Simulation summary

Compound  Symmetry  System  Method  Remark  Threshold defect concentration (lowering the lattice thermal conductivity at 300 K by 10%) [cm⁻³]  Threshold defect concentration (lowering the lattice thermal conductivity at 300 K by 50%) [cm⁻³]
aluminum nitride  -  substitutional B on the N site (B_N), q = +4, B relaxed off-site to a vacancy–interstitial-like geometry, no electron–phonon scattering, isotropic average  HSE06 (partly with r2SCAN force constants) + T-matrix and Boltzmann transport  the same calculation in r2SCAN missed its lab check on dopants that give free carriers; the defect's scattering is probably a little low  3.1e+18  4.2e+19
C  Fd-3m  Sc on C's site, charge +1, no free-carrier scattering  PBEsol (partly with r2SCAN force constants) + T-matrix and Boltzmann transport  the same calculation in r2SCAN missed its lab check on dopants that give free carriers; rough, as its electronic state depends on the k-points; rough, as it relaxed to another structure than r2SCAN's; that move may be an artifact of one k-point; rough, as its distortion may be an artifact of one k-point  1.1e+18  1.5e+19
4H-silicon carbide  -  interstitial F (F_i), 4H, q = -1, without phonon-carrier scattering, isotropic average  r2SCAN + T-matrix and Boltzmann transport  this method missed its lab check on dopants that give free carriers; the defect's scattering is probably a little low  1.9e+19  3.1e+20
alpha-Al2O3  R-3c  Nb on Al's site, charge -1, 3 unpaired electrons, no free-carrier scattering, averaged over directions  PBEsol (partly with r2SCAN force constants) + T-matrix and Boltzmann transport  the same calculation in r2SCAN missed its lab check on dopants that give free carriers; the defect's scattering is probably a little low; leaves out scattering by the defect's spin or reorientation  2.1e+19  3.6e+20
cubic BAs  F-43m  N on As's site, charge -1, 1 unpaired electron, N relaxed off the site, no free-carrier scattering  HSE06 (partly with r2SCAN force constants) + T-matrix and Boltzmann transport  the same calculation in r2SCAN missed its lab check on dopants that give free carriers; leaves out scattering by the defect's spin or reorientation; from a small supercell, whose images affect the defect strongly  4.6e+17  4.7e+18
monoclinic gallium oxide  -  substitutional Nb on the Ga site (Nb_Ga), direction-averaged, octahedral Ga position, defect charge +2, carrier scattering of phonons omitted  r2SCAN + T-matrix and Boltzmann transport  this method missed its lab check on dopants that give free carriers; the defect's scattering is probably a little low  4.2e+19  7.5e+20
ZnInGaO4  R3m  vacancy on O's site, ordered model, (1 Ga + 3 Zn)-coordinated O site, neutral, averaged over directions  PBEsol (partly with r2SCAN force constants) + T-matrix and Boltzmann transport  the same calculation in r2SCAN missed its lab check; the real, disordered material conducts heat much less well; a lower structure may have been missed; this charge state may not be the stable one  2.1e+19  5.2e+20
aluminum arsenide  -  substitutional C on the Al site (C_Al), defect charge -1, carrier-phonon scattering not included  r2SCAN + T-matrix and Boltzmann transport  this method missed its lab check on dopants that give free carriers; the defect's scattering is probably a little low  4.6e+18  6e+19
gallium arsenide  -  interstitial Fe (Fe_i), neutral defect with 2 unpaired electrons  HSE06 (partly with r2SCAN force constants) + T-matrix and Boltzmann transport  the same calculation in r2SCAN missed its lab check; leaves out scattering by the defect's spin or reorientation  1.9e+19  2.8e+20
silicon  -  Se substitutional (Se_Si), defect charge +2, carrier-phonon scattering not included  PBEsol (partly with r2SCAN force constants) + T-matrix and Boltzmann transport  the same calculation in r2SCAN missed its lab check on dopants that give free carriers; from a small supercell, whose images affect the defect strongly  7.6e+18  1.6e+20
cubic boron nitride  F-43m, #216  boron monovacancy (V_B), defect charge -3, carrier-phonon scattering not included  PBEsol (partly with r2SCAN force constants) + T-matrix and Boltzmann transport  the same calculation in r2SCAN missed its lab check on dopants that give free carriers; the defect's scattering is probably a little low; a lower structure may have been missed; this charge state may not be the stable one  8.6e+18  1.2e+20
beta-silicon nitride  -  interstitial Fe (Fe_i), charge state +1, 3 unpaired electrons, free-carrier scattering neglected, directionally averaged  HSE06 (partly with r2SCAN force constants) + T-matrix and Boltzmann transport  the same calculation in r2SCAN missed its lab check on dopants that give free carriers; the defect's scattering is probably a little low; leaves out scattering by the defect's spin or reorientation; this method makes the pure crystal's conductivity far too high; a defect's relative effect may be much too large  1.2e+19  3.6e+20